Q: What does r²SCAN+rVV10 give for K3TlPo2 (space group Ibam)?
A: The K 3p electron count per atom (filled states) is 6.0, the barycentre of the filled part of the K 3p band referenced to the valence band edge E$_v$ is -14.64 eV, the Tl 6s electron count per atom (filled states) is 1.9, the barycentre of the filled part of the Tl 6s band referenced to the valence band edge E$_v$ is -5.45 eV, the Tl 6p electron count per atom (filled states) is 1.3 and the barycentre of the filled part of the Tl 6p band referenced to the valence band edge E$_v$ is -2.56 eV.

Q: What does r²SCAN+U give for tokyoite (Ba$_2$MnV$_2$O$_8$(OH))?
A: The Ba 5p electron count per atom (filled states) is 5.9, the barycentre of the filled part of the Ba 5p band referenced to the valence band edge E$_v$ is -10.88 eV, the Mn 3d electron count per atom (filled states) is 4.9, the barycentre of the filled part of the Mn 3d band referenced to the valence band edge E$_v$ is -3.98 eV, the V 3d electron count per atom (filled states) is 3.0 and the barycentre of the filled part of the V 3d band referenced to the valence band edge E$_v$ is -3.74 eV.

Q: What does r²SCAN+rVV10 give for C$_{10}$H$_{10}$Cl$_4$MnN$_2$ (space group C2/c, No. 15)?
A: The N 2p electron count per atom (filled states) is 2.9, the barycentre of the filled part of the N 2p band referenced to the valence band edge E$_v$ is -7.79 eV, the H 1s electron count per atom (filled states) is 0.6, the barycentre of the filled part of the H 1s band referenced to the valence band edge E$_v$ is -7.51 eV, the Mn 3d electron count per atom (filled states) is 5.2 and the barycentre of the filled part of the Mn 3d band referenced to the valence band edge E$_v$ is -1.90 eV.

Q: What does r²SCAN+rVV10 give for Lu$_2$SnAt$_2$ (space group R$\bar{3}$m, No. 166)?
A: The Sn 5p electron count per atom (filled states) is 3.4, the barycentre of the filled part of the Sn 5p band referenced to the valence band edge E$_v$ is -1.68 eV, the At 6p electron count per atom (filled states) is 5.2 and the barycentre of the filled part of the At 6p band referenced to the valence band edge E$_v$ is -3.76 eV.

Q: What does r²SCAN+rVV10 give for CdUBr6 (space group C2/m)?
A: The Cd 4d electron count per atom (filled states) is 10, the barycentre of the filled part of the Cd 4d band referenced to the valence band edge E$_v$ is -8.53 eV, the U 6d electron count per atom (filled states) is 2.3, the U 5f electron count per atom (filled states) is 2.9, the barycentre of the filled part of the U 5f band referenced to the valence band edge E$_v$ is -0.83 eV and the Br 4p electron count per atom (filled states) is 5.3.

Q: What does r²SCAN+rVV10 give for K$_2$CdZn$_2$Te$_4$ (space group C2/m, No. 12)?
A: The K 3p electron count per atom (filled states) is 6.0, the barycentre of the filled part of the K 3p band referenced to the valence band edge E$_v$ is -14.48 eV, the Cd 4d electron count per atom (filled states) is 10, the barycentre of the filled part of the Cd 4d band referenced to the valence band edge E$_v$ is -8.66 eV, the Zn 3d electron count per atom (filled states) is 10 and the barycentre of the filled part of the Zn 3d band referenced to the valence band edge E$_v$ is -7.20 eV.

Q: What does r²SCAN give for Dy$_4$Ni$_{10}$Ga$_{21}$ (space group C2/m, No. 12)?
A: The Ga 4p electron count per atom (filled states) is 2.2 and the centroid of the occupied Ga 4p PDOS (E$_F$ = 0) is -3.84 eV.

Task: estimate the r²SCAN+rVV10 result for YSnBi$_2$ (space group P4/mmm, No. 123).
Answer: Bi 6s electron count per atom (filled states) 1.8, centroid of the occupied Bi 6s PDOS (E$_F$ = 0) -11.05 eV, Bi 6p electron count per atom (filled states) 3.3 and centroid of the occupied Bi 6p PDOS (E$_F$ = 0) -2.85 eV

Q: What does r²SCAN give for Ba$_2$CoRhGa$_6$ (space group R$\bar{3}$m, No. 166)?
A: The Ga 4s electron count per atom (filled states) is 1.2, the centroid of the occupied Ga 4s PDOS (E$_F$ = 0) is -6.29 eV, the Ga 4p electron count per atom (filled states) is 2.3 and the centroid of the occupied Ga 4p PDOS (E$_F$ = 0) is -2.99 eV.

Task: estimate the r²SCAN+rVV10 result for SrSn$_5$Cl$_{12}$ (space group C2/m, No. 12).
Answer: Sn 5s electron count per atom (filled states) 2.0, barycentre of the filled part of the Sn 5s band referenced to the valence band edge E$_v$ -4.70 eV, Sn 5p electron count per atom (filled states) 1.3, Cl 3p electron count per atom (filled states) 5.5 and barycentre of the filled part of the Cl 3p band referenced to the valence band edge E$_v$ -2.75 eV

Task: estimate the r²SCAN+rVV10 result for CuIn2Se3S (space group P1).
Answer: Cu 3d electron count per atom (filled states) 9.6, centroid of the occupied Cu 3d PDOS (E$_F$ = 0) -2.04 eV, In 5s electron count per atom (filled states) 1.0, centroid of the occupied In 5s PDOS (E$_F$ = 0) -6.06 eV, In 5p electron count per atom (filled states) 1.6 and Se 4p electron count per atom (filled states) 4.5

Q: What does r²SCAN give for Rb$_2$CeNpN$_4$ (space group P2/m, No. 10)?
A: The Np 6d electron count per atom (filled states) is 1.9, the barycentre of the filled part of the Np 6d band referenced to the valence band edge E$_v$ is -2.70 eV, the Np 5f electron count per atom (filled states) is 3.8, the barycentre of the filled part of the Np 5f band referenced to the valence band edge E$_v$ is -1.22 eV, the N 2p electron count per atom (filled states) is 3.9 and the barycentre of the filled part of the N 2p band referenced to the valence band edge E$_v$ is -1.97 eV.

Q: What does r²SCAN give for Sm$_2$Zn$_{17}$ (space group P6$_3$/mmc, No. 194)?
A: The Sm 5d electron count per atom (filled states) is 3.3, the centroid of the occupied Sm 5d PDOS (E$_F$ = 0) is -2.09 eV, the Zn 3d electron count per atom (filled states) is 10 and the centroid of the occupied Zn 3d PDOS (E$_F$ = 0) is -7.72 eV.

Task: estimate the r²SCAN+rVV10 result for SnVSe$_4$ (space group C2/m, No. 12).
Answer: Sn 5s electron count per atom (filled states) 1.3, centroid of the occupied Sn 5s PDOS (E$_F$ = 0) -7.68 eV, Sn 5p electron count per atom (filled states) 2.1, V 3d electron count per atom (filled states) 3.6, centroid of the occupied V 3d PDOS (E$_F$ = 0) -1.87 eV and Se 4p electron count per atom (filled states) 4.4

Task: estimate the r²SCAN+rVV10 result for K$_2$MgPu$_2$Se$_6$ (space group C2/m, No. 12).
Answer: K 3p electron count per atom (filled states) 6.0, barycentre of the filled part of the K 3p band referenced to the valence band edge E$_v$ -13.34 eV, Pu 6d electron count per atom (filled states) 2.4, Pu 5f electron count per atom (filled states) 5.1, barycentre of the filled part of the Pu 5f band referenced to the valence band edge E$_v$ -1.32 eV and Se 4p electron count per atom (filled states) 4.7

Q: What does r²SCAN give for Y2PdAu3Ga4 (space group P-4m2)?
A: The Ga 4s electron count per atom (filled states) is 1.2, the centroid of the occupied Ga 4s PDOS (E$_F$ = 0) is -6.93 eV, the Ga 4p electron count per atom (filled states) is 2.4 and the centroid of the occupied Ga 4p PDOS (E$_F$ = 0) is -3.35 eV.

Task: estimate the r²SCAN+rVV10 result for NbS3-I (space group P-1).
Answer: Nb 4d electron count per atom (filled states) 4.0, barycentre of the filled part of the Nb 4d band referenced to the valence band edge E$_v$ -3.41 eV, S 3p electron count per atom (filled states) 4.3 and barycentre of the filled part of the S 3p band referenced to the valence band edge E$_v$ -4.22 eV

Q: What does r²SCAN+rVV10 give for Cs4Y3USe8 (space group R-3m, rhombohedral)?
A: The Cs 5p electron count per atom (filled states) is 6.0, the barycentre of the filled part of the Cs 5p band referenced to the valence band edge E$_v$ is -10.24 eV, the Y 4d electron count per atom (filled states) is 1.7, the U 6d electron count per atom (filled states) is 2.0, the U 5f electron count per atom (filled states) is 3.1 and the barycentre of the filled part of the U 5f band referenced to the valence band edge E$_v$ is -0.47 eV.

Task: estimate the r²SCAN+rVV10 result for Sn$_6$As$_5$ (space group C2/m, No. 12).
Answer: Sn 5s electron count per atom (filled states) 1.6, centroid of the occupied Sn 5s PDOS (E$_F$ = 0) -6.50 eV, Sn 5p electron count per atom (filled states) 2.1, As 4s electron count per atom (filled states) 1.7, centroid of the occupied As 4s PDOS (E$_F$ = 0) -10.86 eV and As 4p electron count per atom (filled states) 3.6

Q: What does r²SCAN give for Ti$_{12}$NiZn$_3$ (space group P4/mmm, No. 123)?
A: The Ti 3d electron count per atom (filled states) is 3.0, the centroid of the occupied Ti 3d PDOS (E$_F$ = 0) is -1.21 eV, the Ni 3d electron count per atom (filled states) is 8.7, the centroid of the occupied Ni 3d PDOS (E$_F$ = 0) is -2.10 eV, the Zn 3d electron count per atom (filled states) is 9.9 and the centroid of the occupied Zn 3d PDOS (E$_F$ = 0) is -6.96 eV.

Q: What does r²SCAN give for LiIr$_3$ (space group Imm2, No. 44)?
A: The Ir 5d electron count per atom (filled states) is 7.9 and the centroid of the occupied Ir 5d PDOS (E$_F$ = 0) is -3.34 eV.

Task: estimate the r²SCAN+rVV10 result for Ba8AgAs5 (space group I-4).
Answer: Ba 5p electron count per atom (filled states) 6.0, barycentre of the filled part of the Ba 5p band referenced to the valence band edge E$_v$ -13.07 eV, Ag 4d electron count per atom (filled states) 9.9, barycentre of the filled part of the Ag 4d band referenced to the valence band edge E$_v$ -4.42 eV, As 4s electron count per atom (filled states) 1.8 and barycentre of the filled part of the As 4s band referenced to the valence band edge E$_v$ -8.68 eV

Q: What does r²SCAN+U give for Rb$_4$V$_3$F$_{10}$ (space group I4/mmm, No. 139)?
A: The Rb 4p electron count per atom (filled states) is 6.0, the barycentre of the filled part of the Rb 4p band referenced to the valence band edge E$_v$ is -11.44 eV, the V 3d electron count per atom (filled states) is 3.4, the barycentre of the filled part of the V 3d band referenced to the valence band edge E$_v$ is -0.79 eV, the F 2p electron count per atom (filled states) is 5.7 and the barycentre of the filled part of the F 2p band referenced to the valence band edge E$_v$ is -5.84 eV.

Q: What does r²SCAN give for Zr$_2$CoGe$_2$ (space group C2/m, No. 12)?
A: The Ge 4p electron count per atom (filled states) is 3.0 and the centroid of the occupied Ge 4p PDOS (E$_F$ = 0) is -3.58 eV.

Task: estimate the r²SCAN+rVV10 result for Ba$_2$SnSbAs (space group P2$_1$/m, No. 11).
Answer: Ba 5p electron count per atom (filled states) 6.0, barycentre of the filled part of the Ba 5p band referenced to the valence band edge E$_v$ -13.85 eV, Sn 5s electron count per atom (filled states) 1.6, barycentre of the filled part of the Sn 5s band referenced to the valence band edge E$_v$ -7.46 eV, Sn 5p electron count per atom (filled states) 2.8 and Sb 5s electron count per atom (filled states) 1.7

Q: What does r²SCAN give for La5Ga3 (space group I4/mcm)?
A: The Ga 4p electron count per atom (filled states) is 2.2 and the centroid of the occupied Ga 4p PDOS (E$_F$ = 0) is -1.30 eV.

Q: What does r²SCAN+U give for Rb3La2PuO6 (space group C2/m)?
A: The Pu 6d electron count per atom (filled states) is 1.2, the barycentre of the filled part of the Pu 6d band referenced to the valence band edge E$_v$ is -3.78 eV, the Pu 5f electron count per atom (filled states) is 5.2, the barycentre of the filled part of the Pu 5f band referenced to the valence band edge E$_v$ is -0.57 eV, the O 2p electron count per atom (filled states) is 4.9 and the barycentre of the filled part of the O 2p band referenced to the valence band edge E$_v$ is -3.35 eV.

Task: estimate the r²SCAN+rVV10 result for C$_6$H$_6$CuN$_2$O$_4$ (space group C2/c, No. 15).
Answer: Cu 3d electron count per atom (filled states) 9.3, barycentre of the filled part of the Cu 3d band referenced to the valence band edge E$_v$ -2.05 eV, C 2p electron count per atom (filled states) 2.3, barycentre of the filled part of the C 2p band referenced to the valence band edge E$_v$ -6.03 eV, O 2p electron count per atom (filled states) 4.8 and barycentre of the filled part of the O 2p band referenced to the valence band edge E$_v$ -3.70 eV

Q: What does r²SCAN+U give for CaLaNiO$_4$ (space group I4mm, No. 107)?
A: The O 2p electron count per atom (filled states) is 5.0 and the centroid of the occupied O 2p PDOS (E$_F$ = 0) is -2.81 eV.

Task: estimate the r²SCAN result for CaAg4Zn2Al (space group R-3m).
Answer: Ag 4d electron count per atom (filled states) 9.8, centroid of the occupied Ag 4d PDOS (E$_F$ = 0) -5.46 eV, Zn 3d electron count per atom (filled states) 10, centroid of the occupied Zn 3d PDOS (E$_F$ = 0) -7.64 eV, Al 3p electron count per atom (filled states) 2.9 and centroid of the occupied Al 3p PDOS (E$_F$ = 0) -3.65 eV

Task: estimate the r²SCAN result for Sc$_8$C$_3$As$_2$ (space group C2/m, No. 12).
Answer: As 4p electron count per atom (filled states) 4.2 and centroid of the occupied As 4p PDOS (E$_F$ = 0) -3.21 eV

Q: What does r²SCAN+U give for AgCuCrF$_6$ (space group C2/c, No. 15)?
A: The F 2p electron count per atom (filled states) is 5.7 and the barycentre of the filled part of the F 2p band referenced to the valence band edge E$_v$ is -4.67 eV.